{"formula": "Sn2MgCl6", "sg": "C2/m, no. 12", "xc": "r2SCAN+rVV10", "density [g/cm³]": 3.322, "mean distance to the nearest neighbour [Å]": 2.576, "lattice constant a [Å]": 15.97, "lattice constant b [Å]": 3.883, "lattice constant c [Å]": 7.650, "β of the conventional cell [°]": 90.92}
{"formula": "BeMgGe2P4", "sg": "I-4, no. 82", "xc": "r²SCAN", "density [g/cm³]": 3.188, "mean distance to the nearest neighbour [Å]": 2.281, "lattice constant a [Å]": 5.424, "lattice constant c [Å]": 10.71, "mean distance from the Ge site to its 4 nearest neighbours [Å]": 2.339}
{"formula": "Ga6NiSr", "sg": "P4/mmm, no. 123", "xc": "r²SCAN", "density [g/cm³]": 6.416, "mean distance to the nearest neighbour [Å]": 2.588, "lattice constant a [Å]": 4.276, "lattice constant c [Å]": 7.991, "mean distance from the Ni site to its 8 nearest neighbours [Å]": 2.495}
{"formula": "Ga4In3SbAs6", "sg": "R3m, no. 160", "xc": "r²SCAN", "density [g/cm³]": 5.429, "mean distance to the nearest neighbour [Å]": 2.507, "lattice constant a [Å]": 4.192, "lattice constant c [Å]": 72.04, "mean distance from the Sb site to its 4 nearest neighbours [Å]": 2.658}
{"formula": "ZrTi2Se5Te", "sg": "P3m1, no. 156", "xc": "r2SCAN+rVV10", "density [g/cm³]": 5.397, "mean distance to the nearest neighbour [Å]": 2.624, "lattice constant a [Å]": 3.676, "lattice constant c [Å]": 18.65, "mean distance from the Ti site to its 6 nearest neighbours [Å]": 2.623}
{"formula": "SnP", "sg": "R-3m, no. 166", "xc": "r2SCAN+D3(BJ)", "density [g/cm³]": 4.646, "mean distance to the nearest neighbour [Å]": 2.531, "lattice constant a [Å]": 3.920, "lattice constant c [Å]": 24.12, "mean distance from the Sn site to its 4 nearest neighbours [Å]": 2.609, "measured": "SnP (hexagonal): density = 4.98 g/cm³ (298 K)"}
{"formula": "BeHgPbSe4", "sg": "Ama2", "xc": "r²SCAN", "density [g/cm³]": 6.450, "mean distance to the nearest neighbour [Å]": 2.351, "lattice constant a [Å]": 8.495, "lattice constant b [Å]": 8.443, "lattice constant c [Å]": 10.52}
{"formula": "Sc4AgLi3Se8", "sg": "P-3m1, no. 164", "xc": "GGA-PBEsol", "density [g/cm³]": 4.830, "mean distance to the nearest neighbour [Å]": 2.703, "lattice constant a [Å]": 7.593, "lattice constant c [Å]": 6.474, "mean distance from the Sc site to its 6 nearest neighbours [Å]": 2.691}